Relaxed structures from a DFT study of the aqueous equilibrium [Y(C3H2O4)(H2O)5]⁺ ⇌ [Y(C3H2O4)(OH)(H2O)4] + H⁺; ligand, in any protonation state: malonate

They can include metastable forms and fragments. Learned potentials proposed many of the starting structures.

A dissolved species (3 C, 15 H, 11 O and 1 Y atoms, singlet), relaxed in B3LYP-D4 in a continuum of water:
30
pbc="F F F"
Y -0.934 0.143 0.433
O 0.617 0.756 -1.206
C 1.329 0.081 -2.022
O 0.851 -0.674 -2.901
C 2.842 0.192 -1.844
C 3.143 -0.168 -0.384
O 3.03 -1.388 -0.062
O 3.396 0.763 0.429
H 3.148 1.227 -2.052
H 3.352 -0.496 -2.529
O -1.072 2.596 0.418
O -1.738 0.338 2.471
O 0.471 -1.788 0.751
O -3.058 0.906 -0.489
O -2.495 -1.711 1.02
O -1.451 -1.171 -1.592
O 0.966 1.081 1.684
H -0.681 -1.081 -2.215
H -1.467 1.057 3.057
H -0.221 2.98 0.684
H 0.478 -2.141 1.654
H 1.033 0.745 2.591
H -3.641 1.402 0.107
H -2.117 -2.604 1.031
H 1.425 -1.691 0.493
H 1.872 0.995 1.298
H -2.582 -1.447 1.956
H -1.597 -2.121 -1.475
H -3.61 0.207 -0.874
H -1.29 3.013 -0.431

A dissolved species (3 C, 11 H, 9 O and 1 Y atoms, singlet), relaxed in B3LYP-D4 in a continuum of water:
24
pbc="F F F"
Y -0.213 -0.554 -0.567
O -0.033 1.732 -0.692
C -0.299 2.709 0.092
O -0.237 3.904 -0.254
C -0.682 2.375 1.535
C -1.786 1.328 1.686
O -1.655 0.229 1.041
O -2.747 1.57 2.442
H -0.957 3.29 2.07
H 0.221 1.952 2.01
O 1.675 -0.356 0.96
O 1.451 0.037 -2.261
O 0.904 -2.636 -1.254
O -1.699 -0.876 -2.025
O -0.725 -2.354 0.986
H 2.204 -1.135 1.191
H 2.311 0.365 0.834
H 1.625 0.992 -2.23
H 2.321 -0.393 -2.244
H 1.502 -3.057 -0.616
H 1.387 -2.633 -2.095
H -2.181 -1.13 -2.817
H -1.47 -2.118 1.561
H -0.917 -3.243 0.648

A dissolved species (3 C, 13 H, 10 O and 1 Y atoms, singlet), relaxed in B3LYP-D4 in a continuum of water:
27
pbc="F F F"
Y -0.574 0.405 0.729
O 2.482 -2.527 -3.594
C 1.858 -1.863 -2.733
O 2.002 -0.619 -2.537
C 0.848 -2.647 -1.862
C 0.169 -1.766 -0.849
O -0.891 -1.14 -1.151
O 0.712 -1.57 0.286
H 0.104 -3.097 -2.536
H 1.396 -3.457 -1.359
O -0.33 -0.317 3.049
O -0.751 2.626 1.669
O 0.879 1.271 -1.053
O 1.663 1.003 1.635
O -2.517 -0.292 1.422
O -1.976 1.698 -0.81
H 0.144 0.227 3.698
H -1.206 -0.486 3.43
H -0.272 2.808 2.493
H -1.635 3.007 1.788
H 0.447 1.874 -1.676
H 1.29 0.549 -1.616
H 2.167 0.281 2.044
H 2.203 1.296 0.883
H -3.225 -0.402 0.774
H -2.124 1.243 -1.655
H -2.863 1.895 -0.469

A dissolved species (3 C, 9 H, 8 O and 1 Y atoms, singlet), relaxed in B3LYP-D4 in a continuum of water:
21
pbc="F F F"
Y 0.748 -0.644 0.313
O -1.733 -0.427 -3.332
C -1.167 -0.06 -2.289
O -0.263 -0.753 -1.693
C -1.529 1.299 -1.684
C -1.904 1.28 -0.198
O -1.088 0.714 0.611
O -2.961 1.831 0.161
H -2.335 1.76 -2.265
H -0.63 1.935 -1.774
O 1.24 0.134 2.525
O 2.415 -1.904 0.086
O 1.906 1.282 -0.477
O -0.592 -2.388 1.217
H 1.402 2.105 -0.586
H -1.445 -2.185 1.634
H 1.703 -0.456 3.141
H 3.153 -2.497 -0.081
H -0.207 -3.118 1.729
H 2.753 1.537 -0.079
H 0.534 0.556 3.041

A dissolved species with 12 outer waters (3 C, 35 H, 21 O and 1 Y atoms, singlet), relaxed in B3LYP-D4 in a continuum of water:
60
pbc="F F F"
Y -0.252 0.423 -0.174
O 0.018 2.653 0.332
C -0.608 3.479 1.072
O -0.316 4.698 1.135
C -1.728 2.962 1.967
C -2.726 1.98 1.357
O -2.359 1.267 0.365
O -3.852 1.878 1.891
H -2.269 3.798 2.425
H -1.237 2.408 2.789
O 1.496 0.351 1.465
O 1.367 1.233 -1.707
O 0.915 -1.7 -0.629
O -1.259 -0.197 -2.101
O -1.112 -0.961 1.525
H 1.62 -0.474 1.996
H 2.4 0.642 1.194
H 2.004 1.954 -1.483
H 1.832 0.629 -2.334
H 1.902 -1.58 -0.607
H 0.718 -1.993 -1.55
H -1.429 0.543 -2.702
H -2.029 -0.94 1.904
H -0.763 -1.875 1.624
O -3.639 -0.915 2.518
H -4.013 -1.523 1.841
H -3.921 -0.013 2.256
O -4.21 -2.671 0.439
H -5.099 -3.005 0.248
H -4.037 -1.955 -0.239
O 0.232 -1.941 -3.258
H -0.258 -2.63 -3.729
H -0.445 -1.261 -2.906
O 0.093 -3.441 1.335
H -0.733 -3.922 1.081
H 0.412 -2.991 0.519
O 2.577 -0.593 -3.374
H 1.773 -1.15 -3.521
H 2.894 -0.329 -4.25
O -2.286 -4.623 0.667
H -2.98 -3.928 0.543
H -2.255 -5.099 -0.177
O -3.73 -0.6 -1.167
H -3.563 0.091 -0.489
H -2.842 -0.593 -1.626
O 2.058 5.366 0.048
H 1.888 6.057 -0.61
H 1.16 5.123 0.409
O 3.594 -1.296 -0.85
H 3.796 -0.454 -0.386
H 3.455 -1.042 -1.786
O 1.764 -1.927 2.979
H 2.654 -2.309 2.954
H 1.192 -2.583 2.526
O 3.95 1.107 0.54
H 4.681 1.316 1.14
H 3.778 1.925 0.009
O 3.179 3.171 -1.038
H 2.776 3.998 -0.653
H 3.773 3.465 -1.745

A dissolved species with 12 outer waters (3 C, 39 H, 23 O and 1 Y atoms, singlet), relaxed in B3LYP-D4 in a continuum of water:
66
pbc="F F F"
Y -1.054 0.218 -0.289
O 0.757 1.009 -1.566
C 1.465 0.541 -2.507
O 0.989 0.147 -3.604
C 2.972 0.455 -2.262
C 3.21 -0.013 -0.831
O 3.127 -1.264 -0.61
O 3.397 0.835 0.079
H 3.389 1.463 -2.404
H 3.429 -0.232 -2.983
O -1.175 2.598 -0.31
O -1.899 0.085 1.816
O 0.361 -1.708 -0.394
O -3.319 0.912 -0.795
O -2.481 -1.819 -0.326
O -1.431 -0.521 -2.653
O 0.759 0.823 1.289
H -0.614 -0.274 -3.168
H -1.479 0.733 2.399
H -0.364 3.15 -0.166
H 0.106 -2.508 0.116
H 0.941 0.148 2.005
H -3.925 0.951 -0.023
H -2.091 -2.593 0.143
H 1.337 -1.636 -0.382
H 1.626 0.971 0.861
H -3.341 -1.659 0.092
H -1.45 -1.491 -2.651
H -3.804 0.54 -1.565
H -1.826 2.949 0.347
O -4.103 -0.022 -3.255
H -3.143 -0.234 -3.258
H -4.548 -0.88 -3.324
O -0.075 3.021 2.756
H 0.256 2.215 2.291
H 0.292 2.975 3.651
O -4.261 1.147 1.76
H -4.917 0.716 2.327
H -3.391 0.635 1.87
O 2.932 -3.302 -2.401
H 3 -2.53 -1.784
H 2.194 -3.826 -2.055
O 1.286 -0.955 3.209
H 0.447 -1.461 3.284
H 1.937 -1.552 2.767
O 2.15 -2.089 -4.804
H 2.433 -2.567 -3.992
H 1.764 -1.257 -4.451
O -0.938 -3.63 1.021
H -0.956 -4.592 1.128
H -1.064 -3.225 1.919
O -2.693 3.503 1.81
H -1.888 3.299 2.333
H -3.305 2.751 1.952
O 3.219 -2.372 1.867
H 3.219 -1.943 0.972
H 3.021 -3.305 1.697
O 0.853 4.279 0.368
H 0.723 4.039 1.307
H 1.773 3.994 0.143
O -1.255 -2.06 3.148
H -1.849 -2.192 3.901
H -1.587 -1.238 2.649
O 3.364 3.485 -0.383
H 4.08 3.86 0.152
H 3.415 2.503 -0.235

A dissolved species with 12 outer waters (3 C, 41 H, 24 O and 1 Y atoms, singlet), relaxed in B3LYP-D4 in a continuum of water:
69
pbc="F F F"
Y -0.089 -0.767 -0.47
O -1.407 0.927 -1.271
C -2.375 1.662 -0.906
O -3.503 1.211 -0.593
C -2.083 3.161 -0.844
C -0.813 3.354 -0.014
O -0.946 3.285 1.242
O 0.298 3.487 -0.606
H -1.927 3.52 -1.871
H -2.923 3.696 -0.386
O 0.505 -0.15 -2.884
O 0.206 -2.189 1.265
O -0.431 0.55 1.632
O 1.622 0.899 -0.456
O -2.454 -1.259 0.253
O 2.027 -1.967 -0.926
O 2.79 -1.969 1.723
O -0.818 -2.536 -1.888
H 1.418 -0.426 -3.132
H 0.5 0.836 -2.981
H -0.366 -1.977 2.016
H 0.347 0.571 2.242
H -0.675 1.496 1.533
H 2.339 0.975 0.228
H 1.235 1.795 -0.513
H -2.55 -1.187 1.233
H -3.005 -0.525 -0.101
H 2.529 -1.938 -0.077
H 1.882 -2.938 -1.089
H 3.138 -2.827 2.008
H 1.791 -2.085 1.689
H -1.112 -2.287 -2.796
H -1.507 -3.136 -1.516
O 3.093 -1.068 -3.256
H 3.736 -0.355 -3.122
H 2.897 -1.412 -2.35
O 0.507 2.587 -3.196
H 0.427 2.984 -2.293
H 1.358 2.901 -3.536
O 1.632 1.003 3.369
H 1.374 1.951 3.491
H 1.66 0.608 4.253
O 2.574 4.038 0.952
H 1.8 3.861 0.367
H 2.162 4.086 1.839
O 0.9 3.611 3.176
H 0.2 3.538 2.472
H 0.529 4.175 3.87
O -1.384 -1.438 -4.335
H -1 -1.899 -5.096
H -0.658 -0.865 -3.982
O -5.394 2.786 0.623
H -6.072 2.163 0.924
H -4.715 2.222 0.18
O -2.661 -3.976 -0.439
H -2.783 -3.071 -0.079
H -1.907 -4.345 0.076
O 3.52 1.434 1.375
H 3.004 1.204 2.179
H 3.319 2.39 1.234
O -0.244 -4.681 0.725
H -0.051 -3.716 0.997
H -0.106 -5.221 1.516
O -2.499 -0.684 2.944
H -2.153 -1.36 3.548
H -1.708 -0.177 2.643
O 1.62 -4.625 -1.264
H 0.971 -4.779 -0.532
H 2.408 -5.134 -1.019
